First-principles data

Formula & Space group & Method & Remark & Result \\
\hline
Ca3PF3 & P21/m & SevenNet-0 (machine-learned potential) & - & formation energy -2.80 eV per atom \\
CaGe4O9 & C2 & WC & doubtful: it includes the strain energy of another functional's geometry & formation energy -1.92 eV per atom \\
RbNa2PS4 & I-42m & r2SCAN+SOC & - & V/N 25.9 Å³/atom \\
TiVInC & P-6m2 & PBEsol & - & min. optical phonon freq. at Γ (imag. as negative) 67.95 cm⁻¹; phonon contribution to the basal-plane electrical resistivity at 300 K 34.51 μΩ·cm; phonon-limited electrical resistivity ρ_c at 300 K 70.59 μΩ·cm; EPC constant λ 0.248; electron mean free path (EMFP) at 300 K 7.206 nm \\